Computed values

## Cu3Pd(0001) [P63/mmc, hexagonal], film thickness 8.4 Å
HSE06 results
remark: doubtful: it includes the strain energy of another functional's geometry
surface energy γ: 1.31 J m-2

## BiSnAu2In(001) [C2/m, monoclinic], film thickness 8.1 Å
LDA (VWN) results
remark: doubtful: it includes the strain energy of another functional's geometry
surface energy γ: 0.50 J m-2

## La6Ag5Al [Cmmm], (010) surface, 8.0 Å film
PET-MAD-S 1.6 (machine-learned potential) results
surface energy γ: 0.79 J m-2

## ordered Mg0.2Zn0.8Sc(101) [P4/mmm, tetragonal], film thickness 9.7 Å
BEEF-vdW results
remark: doubtful: it includes the strain energy of another functional's geometry
surface energy γ: 1.39 J m-2

## AlCsTe2(101) [I4/mcm, tetragonal], film thickness 13.9 Å
HSE06 results
surface energy γ: 0.20 J m-2

## Co2Ag [P-3m1], (10-11) surface, 4.5 Å film
MACE-MPA-0 (machine-learned potential) results
surface energy γ: 1.43 J m-2

## PtV2(101) [I4/mmm, tetragonal], film thickness 12.9 Å
HSE06 results
remark: doubtful: it includes the strain energy of another functional's geometry
surface energy γ: 2.54 J m-2

## Y2ZrIr3 [P63/mmc], (10-10) surface, 14.6 Å film
r2SCAN+SOC results
remark: doubtful: it includes the strain energy of another functional's geometry
surface energy γ: 1.86 J m-2